Computed values

crystal & space group & system & theory & remark & result \\
\hline
monoclinic KLiTl$_2$O$_2$ & Cm, no. 8 & - & MACE-MPA-0 (machine-learned potential) & - & bulk modulus 22 GPa \\
cubic Sc$_2$AlTl & Fm-3m, no. 225 & - & PET-OMat-S (machine-learned potential) & - & elastic constant C11 65.41 GPa; elastic constant C12 70.20 GPa; elastic constant C44 53.39 GPa \\
KTaAs2 & I-42d & +0.8% biaxial strain in the (001) plane & DFT-HSE06 & - & theoretical band gap 1.0 eV \\
orthorhombic ZnSbInS$_4$ & Imma, no. 74 & - & DFT-HSE06 & - & theoretical smallest direct gap 2.234 eV \\
monoclinic InAlSe$_3$ & Cc, no. 9 & - & vdW-DF2 & - & formation energy -0.8 eV/atom \\
rhombohedral NiSnF$_6$ & R-3, no. 148 & under 2.5 GPa pressure & DFT-r2SCAN & without LO-TO splitting & highest zone-center phonon 615 cm-1 \\
monoclinic MgZnHgCl$_6$ & Cm, no. 8 & - & LDA+U & - & shear modulus (Hill average) 10.35 GPa; Young's modulus (Hill average) 27.30 GPa; highest zone-centre vibration of the computed cell 321.1 cm⁻¹; Poisson's ratio (Hill average) 0.319 \\
V2Al & Cmcm & - & DFT-PBEsol & - & elastic Debye temperature 492.1 K \\
tetragonal Sc$_2$Se & P4/nmm, no. 129 & - & MACE-MPA-0 (machine-learned potential) & without LO-TO splitting & highest zone-center phonon 219 cm-1 \\
KHBr2 & R-3m & - & vdW-DF-cx & - & volume 36 Å³/atom \\
Ga3Al3TeSe2S3 & P31m & - & PET-OMat-S+D3(BJ) (machine-learned potential) & - & lowest optical phonon at the zone centre (negative if imaginary) 63.60 cm⁻¹ \\
monoclinic CaRuO$_4$F & C2/m, no. 12 & - & PBEsol+SOC & - & magnetic moment 0.1 μB/atom \\
tetragonal MgRuAs & P4/nmm, no. 129 & - & DFT-PBEsol & - & volume 17 Å³/atom \\
monoclinic BaCa$_2$I$_5$Br & Cm, no. 8 & - & DFT-PBEsol & - & transverse speed of sound in a polycrystal 1.185 km/s; elastic Debye temperature 113.5 K \\
orthorhombic CsNa$_2$Bi & Pmmn, no. 59 & under 3 GPa pressure & DFT-HSE06 & doubtful: the result may have an error that comes from the set-up or the analysis; without LO-TO splitting & highest zone-center phonon 176 cm-1 \\
rhombohedral Bi$_6$WO$_{12}$ & R-3, no. 148 & strained +3% in shear between [1-100] and [11-20] & DFT-r2SCAN & - & mean distance to the nearest neighbour 2.071 Å; shortest distance from Bi to its first shell of neighbours 2.149 Å; longest distance from Bi to its first shell of neighbours 2.995 Å \\